First-principles data

## MoO₂(CH₃)Br/Mo(321)
rev-vdW-DF2 results
remark: some starts fell apart, so it may be short-lived
d(Mo–C) in the adsorbate: 2.18 Å
maximum C-H bond length within the adsorbate: 1.15 Å
maximum Mo-O bond length within the adsorbate: 2.15 Å